DFT results

HSE predicts that Na$_{Si}$ in CaF2-type CoSi$_2$ (1/16 substitution) has a ΔE$_{sub}$ of 3.68 eV.
GGA-PBEsol gives Pb$_{Zn}$ in chalcopyrite ZnSiAs$_2$ (1/10 substitution) a ΔE$_{sub}$ of 2.08 eV.
GGA-PBEsol gives Zr$_{Nb}$ in double perovskite Sr$_2$InNbO$_6$ [P2$_1$/c] (1/4 substitution) a ΔE$_{sub}$ of 1.02 eV.
TM gives Co substituting for Pt in YPt2B [P3212] (1 in 18) (remark: doubtful: it includes the strain energy of another functional's geometry) a ΔE$_{sub}$ of 1.40 eV.
mBEEF gives Ag$_{Si}$ in SiC$_2$N$_4$ [Pn$\bar{3}$m] (1/4 substitution) (remark: doubtful: it includes the strain energy of another functional's geometry) a ΔE$_{sub}$ of 7.33 eV.
GGA-PBEsol gives Fe$_{Al}$ in MnAl$_2$Si [P6$_3$/mmc] (1/16 substitution) a ΔE$_{sub}$ of 0.37 eV.
GGA-PBEsol gives S$_{Te}$ in kesterite Cu$_2$ZnGeTe$_4$ (1/16 substitution) a ΔE$_{sub}$ of -0.42 eV.
rev-vdW-DF2 predicts that Sb$_{S}$ in Na$_2$Al$_2$SSe$_3$ [C2] (1/6 substitution) (remark: doubtful: it includes the strain energy of another functional's geometry) has a ΔE$_{sub}$ of 3.42 eV.